DFT-PBEsol run on Mo1 Nb3 Ni1 Ti1 (space group No. 139) (remark: doubtful: the cell and its end members may not have kept one structure) finished: energy of mixing from Ti4MoNi and Nb4MoNi in the P4/mmm structure = -45.09 meV/atom
DFT-PBEsol run on FeB (space group P-6m2) finished: calculated band gap = 0.00 eV [experiment: FeB (Pnma): band gap = 0 eV (a metal, no gap)]